{"compound": "Pd7CuAs2", "space_group": "I4/mmm", "method": "GGA-PBEsol", "volume [Å³ per atom]": 15.3}